Er2Ni12P7 [P-6] | DFT (r2SCAN) | elastic constant C<sub>11</sub> 309 GPa | elastic constant C<sub>12</sub> 147 GPa | elastic constant C<sub>13</sub> 129 GPa | elastic constant C<sub>33</sub> 281 GPa | elastic constant C<sub>44</sub> 74.1 GPa
hexagonal GeMnNi | DFT (r2SCAN) | imaginary part of the interband dielectric function at 0.5 eV 33 | imaginary part of the interband dielectric function at 0.75 eV 33 | imaginary part of the interband dielectric function at 1 eV 30 | imaginary part of the interband dielectric function at 1.25 eV 23 | imaginary part of the interband dielectric function at 1.5 eV 22 | imaginary part of the interband dielectric function at 2 eV 26
monoclinic Dy<sub>4</sub>S<sub>4</sub>Te<sub>3</sub> [No. 12] | r²SCAN+rVV10 | nearest-neighbour Dy–S distance 2.67 Å | shortest Te–Te distance 2.80 Å | nearest-neighbour Dy–Te distance 3.08 Å
Pd6Al [R-3m] | DFT (r2SCAN) | ΔH<sub>f</sub> -0.32 eV atom⁻¹